PET-OMat-S (machine-learned potential) gives tetragonal Co2NiPd11Sb2 in I4/mmm, #139 an E_f of -0.15 eV atom⁻¹.
r²SCAN gives orthorhombic AuAl in Pnma, #62 an E_f of -0.41 eV atom⁻¹. Measurements on AuAl (β) find a formation enthalpy of -77.4 kJ/mol, or -0.401 eV/atom.
r2SCAN+rVV10+SOC gives CaAgCuSi2 in I-4m2 an E_f of -0.34 eV atom⁻¹.
r²SCAN predicts that hexagonal BaAu3Bi3 in P6_3/m, #176 (remark: doubtful: it includes the strain energy of another functional's geometry) has an E_f of -0.39 eV atom⁻¹.
SevenNet-l3i5 (machine-learned potential) gives triclinic IrRh3P8 in P1, #1 an E_f of -0.69 eV atom⁻¹.
r²SCAN gives monoclinic AgCuO2 in P2_1/c, #14 an E_f of -0.49 eV atom⁻¹.
MACE-MPA-0 (machine-learned potential) predicts that cubic LaAgInGa in F-43m, #216 has an E_f of -0.42 eV atom⁻¹.
HSE06 predicts that tetragonal ordered Sn0.5Si0.5C3 in I-4, #82 has an E_f of 0.78 eV atom⁻¹.
GGA-PBEsol gives tetragonal IrNiSn4 in P4/mmm, #123 an E_f of -0.27 eV atom⁻¹.
r2SCAN+D3(BJ) predicts that a sheet of Ti2Sn3S4Se6 in Cm (1 layer) has an E_f of -0.75 eV atom⁻¹.
r²SCAN gives a freestanding sheet of monoclinic Hf3Ti2S5Se5 in Cm, #8 (1L) (remark: doubtful: it includes the strain energy of another functional's geometry) an E_f of -1.54 eV atom⁻¹.
r²SCAN gives tetragonal VMo4Si10 in I4/mmm, #139 an E_f of -0.45 eV atom⁻¹.
PET-OMAD-S (machine-learned potential) predicts that monoclinic BaSrAg4Sn2S4Se4 in P2, #3 has an E_f of -0.72 eV atom⁻¹.
r²SCAN gives Ge7Sb in R3m an E_f of 0.39 eV atom⁻¹.
GGA-PBEsol gives tetragonal TaRuO4 in I4_1md, #109 (remark: doubtful) an E_f of -2.04 eV atom⁻¹.
vdW-DF2 predicts that NiCu4 in I4/mmm (remark: doubtful: it includes the strain energy of another functional's geometry) has an E_f of 0.11 eV atom⁻¹.